{"compound": "Ga2SiTe", "space_group": "I-42d, no. 122", "method": "r2SCAN+rVV10", "magnetic moment [μB per atom]": 0.0}
{"compound": "Pb2AcBr2F5", "space_group": "C2/m, no. 12", "method": "r2SCAN+rVV10", "magnetic moment [μB per atom]": 0.0}
{"compound": "Cs2Ru8Ir4Al7Ge3Si2", "space_group": "I4/mmm, no. 139", "method": "r²SCAN", "magnetic moment [μB per atom]": 0.0}
{"compound": "(0001)-oriented CuAl3O6 surface", "space_group": "R3, no. 146", "method": "r2SCAN+U", "surface energy [J/m²]": 1.6}
{"compound": "Ag3Ru2Sb(SO4)6", "space_group": "P1", "method": "r2SCAN+U", "remark": "the magnetic order is undecided", "magnetic moment [μB per atom]": 0.0}
{"compound": "Ge4Si4B9As8N9", "space_group": "P3m1, no. 156", "method": "r2SCANh", "formation energy [eV per atom]": -0.8}
{"compound": "Ni3Ga3Pb", "space_group": "P-3m1, no. 164", "method": "r²SCAN", "density [g/cm³]": 8.98, "cohesive energy [eV/atom]": 3.91, "states at Fermi level [per eV per atom]": 0.358}
{"compound": "(101)-oriented Ba2PdH4 surface", "space_group": "P1, no. 1", "method": "r2SCAN+rVV10", "remark": "may be polar", "surface energy [J/m²]": 0.6}
{"compound": "LiHfW3S8", "space_group": "P63/mmc", "system": "face: (0 0 1)", "method": "r²SCAN", "mean surface energy of the equilibrium shape [J/m²]": 0.42, "share of the equilibrium shape on its main form of face [%]": 68, "flatness of the equilibrium shape": 4.77, "elongation of the equilibrium shape": 1, "sphericity of the equilibrium shape": 0.64, "formation energy of a 5 nm particle [eV per atom]": -1.002}
{"compound": "NaY2Al7C7", "space_group": "P-3m1, no. 164", "method": "r²SCAN", "formation energy [eV per atom]": -0.3}
{"compound": "HfRh6Ga5", "space_group": "Cmmm, no. 65", "method": "r²SCAN", "shear modulus [GPa]": 76.1, "Young's modulus [GPa]": 204}
{"compound": "Ba7Sr16CaFe16N32", "space_group": "P1, no. 1", "method": "r²SCAN", "density [g/cm³]": 4.63, "energy above competing phases [meV/atom]": 28, "cohesive energy [eV/atom]": 4.46}
{"compound": "MnGeO3(SO4)", "space_group": "P-3, no. 147", "method": "r2SCAN+rVV10", "shear modulus [GPa]": 61, "Young's modulus [GPa]": 142}
{"compound": "(CO2)5(BCl3)", "space_group": "P1", "method": "r2SCAN+rVV10", "volume [Å³ per atom]": 18}
{"compound": "(001)-oriented Ba2Os2Cu4P5 surface", "space_group": "I4/mmm, no. 139", "method": "PBEsol", "surface energy [J/m²]": 0.7}
{"compound": "Ag9Au17Bi", "space_group": "Imm2, no. 44", "system": "dilute-limit Bi incorporation", "method": "PBEsol", "remark": "with the Bi on Ag", "heat of solution of the dopant [eV]": 0.54, "heat of solution of the dopant at saturation [eV]": 0.66, "change of volume by one atom of the dopant [Å³]": 11.3, "binding energy of the dopant with a vacancy [eV]": 0.30}